Computed values

Within HSE06//r²SCAN+rVV10, the removal of one surface atom as ZnBr2(g) on initially clean w-ZnO(10-10) after exchanging 3.0 O per nm² for 2 Br each (1.34 nm² cell) (remark: not checked against measurements; a rebuilt layer, which a real surface needn't reach; an upper bound) is found to have a ΔE_rem (minimum over sites found, any ligands supplied by the surface) of 1.82 eV.
Within rev-vdW-DF2, the band of the bend of OH bonded to Hf (the higher in wavenumber of 2 such; one mode per cell) at the reacting site before the step O-HfCl(OH)2* + H2O → O-Hf(OH)3* + HCl (earlier: HfCl4 binds at O-H and loses Cl as HCl, then H2O replaces the grafted group's Cl with OH, releasing HCl (twice)) on α-cristobalite SiO₂(101) with a single-silanol density of 4.9 nm⁻² (1.6 nm² cell) (remark: such values missed their lab check in r2SCAN+rVV10; less sure, as it couples to atoms that were held) is found to have a band position (harmonic approximation) of 717 cm-1.
interstitial H in amorphous In-Al-Zn-O with an In:Al:Zn atomic ratio of 3:1:2 (Fermi level at the conduction band minimum, against ½H2) was studied in r2SCAN (remark: a learned potential made the glass; not checked against measurements), where its σ(E_f) at the most stable site across samples, q = +1 equals 0.14 eV and its std. dev. over samples of E_form at the lowest-energy site (charge -1, hydride sites only at charge -1) equals 0.10 eV.
Within r²SCAN+rVV10, a RuAl(110)/Pca2_1-Hf₀.₅Zr₀.₅O₂(001)/RuAl(110) heterostructure under short-circuit boundary conditions (8 cation planes thick, ordered alloy, CsCl-type RuAl strained to fit the film, abrupt single-domain model, polarization counted from cubic fluorite, with 1/2 O removed and 1/2 F added for each outermost cation at its top interface, polarized toward the top interface) (remark: not checked against measurements) is found to have a P⊥(mid-film)/P⊥(bulk) of 109 %.
5-atom Au nanocluster on bare Si-Co-Si-terminated CoSi₂(111) (lowest form found, unreacted with the surface) was studied in RPBE (remark: the same calculation in r2SCAN+rVV10 missed its lab check; a larger cell may hold a lower, longer shape), where its cluster binding energy per atom vs. separated adatoms on the surface (positive = bound) equals -0.28 eV, its single-atom removal energy, referenced to an isolated adatom on the surface equals -0.29 eV, its energy per metal atom referenced to the bulk phase of the metal equals -0.18 eV, its energy released per atom on forming the adsorbed cluster from free gas-phase atoms (positive if exothermic) equals 2.63 eV and its fragmentation energy into adsorbed clusters of 3 and 2 atoms equals 0.02 eV.
the reaction Ni(CH2CHCH2)(Cp)* → Ni(cyclo[CCHCHCHCH])(CH2CHCH2)* + H* on Al/Ni-terminated NiAl(110) precovered with 12.8 Al per nm² (0.94 nm² cell) was studied in harmonic transition-state theory on rev-vdW-DF2 (remark: this method missed its lab check on clean surfaces' barriers; the surface itself rearranges; a lower path, on which other bonds change too, may exist), where its base-10 logarithm of the forward reaction rate constant in s⁻¹ at 200 °C equals -8.9, its base-10 logarithm of the forward reaction rate constant in s⁻¹ at 300 °C equals -5.2, its base-10 logarithm of the forward reaction rate constant in s⁻¹ at 400 °C equals -2.5 and its log10 of the reaction probability per gas-surface collision at 300 °C equals -5.8.
CH₃CH₂OH* → CH₃CH₂O* + H* on acac-precovered Ru(0001) (2.5 acac/nm²) (1.59 nm² cell, acac: acetylacetonate) was studied in RPBE//rev-vdW-DF2 (remark: the barrier may be too high, as the path starts above the reactants' lowest state; the clean surface's cell may differ in width), where its change in transition-state energy from the clean surface, with both energies relative to the gas equals 0.17 eV.
the product complex of the gas-phase abstraction Ir(Me-amd)(CO)2 + O → Ir(CH3NC(CH3)NCH2)(CO)2 + OH (triplet; Me-amd: N,N'-dimethylacetamidinate) was studied in PBE0-D3(BJ)//ωB97X-D3(BJ) (remark: not checked against measurements), where its enthalpy change from the free reactants at 298 K equals -185.4 kJ/mol.
Within ωB97M-V//ωB97X-D3(BJ), the gas-phase dissociation Y(NH2)(NEtMe)2⁺ (rearranged) → Y(NEtMe)2 + NH2⁺ (remark: not checked against measurements) is found to have a ΔE of dissociation at 0 K of 8.62 eV.
The etch step (*N)(*O)2SiF + HF(g) + HF(g) → (*N)(*O)SiF2 + *OH + HF(g) (HF breaking the Si-O back bond, with a second HF as the proton's relay) on amorphous Si₂N₂O surface with 1.7 NH₂/nm², 3.4 OH/nm² and 3.4 NH/nm² (at the Si that starts bonded to F at 1.59, O at 1.62, O at 1.62 and N at 1.70 Å, whose 1.62 Å bond breaks, 1.18 nm² cell) was studied in rev-vdW-DF2//r²SCAN+rVV10 (remark: r2SCAN+rVV10 missed its lab check on barriers; its edge-sharing tetrahedra may be unusually reactive; one patch of a glass that a learned potential made; one site of one small amorphous model; the surface is metastable, as it has a lower form), where its energy barrier from the adsorbed reactants to the transition state equals 1.18 eV, its relative TS energy (separated reactants = 0) equals -0.29 eV and its activation energy of the reverse reaction starting from the adsorbed products equals 0.69 eV.
Zr on B's site in free-standing monolayer h-BN was studied in r²SCAN+rVV10, where its most stable charge state for EF at midgap equals 0.00 e.
An O atom (neighbours In at 2.05 Å (which has 5 O), In at 2.09 Å (5 O), In at 2.19 Å (5 O); 2.44 Å from the defect) at interstitial H (charge -1; as H on metal; nearest metals In at 1.8 Å, In at 1.9 Å, In at 2.9 Å, In at 3.2 Å and In at 3.3 Å) in amorphous In-Ga-O with In:Ga = 3:1 was studied in LAK ΔSCF on r²SCAN geometries (remark: not checked against measurements; a learned potential made the glass; usually not the lowest form at this charge; without the cell's charged background, about 0.2 eV higher per unit of positive charge), where its O 1s core-level shift (CLS) from the mean O binding energy in the pristine film equals -0.79 eV.